* (001) Sc3GeS2 surface [#71], 11.2 Å thick film: HSE06 theoretical band gap 0.0 eV
* (11-20) Cu2NaKTe2 surface [#164], 4.4 Å thick film: r2SCAN EA 1.9 eV
* Ni5Rh2Cr [#55], neutral Cr-on-Ni antisite defect (site 2 of 3), 32-atom host supercell: HSE06 N(E) within ~0.4 eV of E_F 0.746 states/eV per atom
* K4Cu2SbBi [#38], substitutional Sn on the Sb site, 1-in-4 replacement: PBEsol (remark: doubtful) substitution energy 1.3 eV
* antifluorite Mg2Ge [Fm-3m], (110) surface, 9.0 Å film: rSCAN (remark: doubtful: it includes the strain energy of another functional's geometry) surface energy 0.8 J/m2
* ZnPd3Sc4 [#123], neutral Pd vacancy (next to 5 Pd, 8 Sc and 1 Zn), 32-atom host supercell: r2SCAN mean radial shift ⟨Δr⟩ of the defect's first neighbours (negative if inward) -0.019 Å, maximum host-atom displacement 0.072 Å
* (100) OsCs2O2Cl4 surface [#139], 10.8 Å thick film: r2SCAN surface energy 0.1 J/m2
* LaBaSi2 [#63]: r2SCAN+rVV10 N(E) within ~0.2 eV of E_F 0.663 states/eV per atom
* Ga3Zn2Ca [#191], substitutional Au on the Zn site, 1-in-12 replacement: r2SCAN unit cell dimension a 5.574 Å, lattice parameter c 4.162 Å, average of the 6 shortest interatomic distances from the doping site 2.671 Å, relative change in volume per atom 0.297 %
* (10-10) Ni4Zr3Si2 surface [#189], 21.8 Å thick film: PBEsol N(E) within ~0.2 eV of E_F 0.946 states/eV per atom
* Ta2VTi2C5 [#8]: PBEsol N(E) within ~0.4 eV of E_F 0.336 states/eV per atom
* CuSr2O2At [#166], substitutional Ni on the Cu site, 1-in-4 replacement: v2-sregTM total spin moment m_s of the cell 1.006 μ_B, maximum site-projected spin moment 0.810 μ_B
* RhTi [#63]: MACE-MPA-0 (machine-learned potential) formation enthalpy -0.7 eV atom⁻¹; vs experiment: RhTi (phase not stated): formation enthalpy = -143 kJ/mol, or -0.741 eV/atom (calorimetry at 1400 K, high-temperature mixing calorimetry)
* stannite Cu2HgSiTe4 [I-42m], As substituting for Cu, 1 in 8: HSE06 theoretical largest energy gap near the Fermi level 0.484 eV, theoretical HOMO-LUMO gap 0.000 eV
* (101) Nb2Ti surface [#139], 12.4 Å thick film: r2SCAN N(E) within ~0.2 eV of E_F 1.153 states/eV per atom
* IrYCa, film, in (110) orientation,, ca. 7 Å thick, outermost calcium exchanged for magnesium: PBEsol average nearest-neighbour interatomic distance 2.771 Å, separation of the outermost nuclei along the surface normal 4.441 Å, nearest-neighbour distance from a substitution site to the rest of the slab 2.757 Å